Computed values

crystal; symmetry; theory; remark; E_form [eV/atom]
La3CoSb; Pm-3m, No. 221; DFT-HSE06; -; -0.5
CaPbSSe; R3m, No. 160; DFT-r2SCAN; -; -1.5
BaScPdCd; R3m, No. 160; MACE-MPA-0 (machine-learned potential); -; -0.4
K2SnBrI3; Immm, No. 71; DFT (LDA); doubtful: it includes the strain energy of another functional's geometry; -1.3
BaPdSn2; R-3m, No. 166; MACE-MPA-0 (machine-learned potential); -; -0.7
ordered In0.5Ga0.5Te; Cm, No. 8; PET-OMat-S (machine-learned potential); -; -0.3
RbAg2H2F; I4/mmm, No. 139; TM; -; -0.4
Cu2InGaSe3S; P1; DFT-HSE06; -; -0.6